First-principles data

SevenNet-l3i5 (machine-learned potential) gives monoclinic ZrO$_{2}$ a ΔE$_{f}$ of -3.35 eV atom⁻¹. As measured, ZrO2 (P21/c) has a formation enthalpy of -1094.3 kJ/mol (monoclinic, 298 K).
rSCAN gives TaMoSe$_{4}$ [P$\bar{3}$m1] (remark: doubtful: it includes the strain energy of another functional's geometry) a ΔE$_{f}$ of -0.82 eV atom⁻¹.
PBEsol gives Zn₄SeSTe₂ [P2/m] a ΔE$_{f}$ of -0.29 eV atom⁻¹.
LDA predicts that ZrHfN$_{2}$ [R$\bar{3}$m] has a ΔE$_{f}$ of -2.21 eV atom⁻¹.
vdW-DF-cx predicts that D03 Mg$_{3}$La has a ΔE$_{f}$ of -0.12 eV atom⁻¹. In experiments on it, the formation enthalpy is -12.9 kcal/mol, or -0.14 eV/atom (298 K).
PET-OMat-S (machine-learned potential) predicts that Cr4ZrMo3N8 [Cm] has a ΔE$_{f}$ of -0.60 eV atom⁻¹.
PBEsol gives In$_{3}$Ga$_{2}$Sb$_{5}$ [R3m] a ΔE$_{f}$ of -0.07 eV atom⁻¹.
PBE+U predicts that EuRhTl [Pnma] has a ΔE$_{f}$ of -0.33 eV atom⁻¹.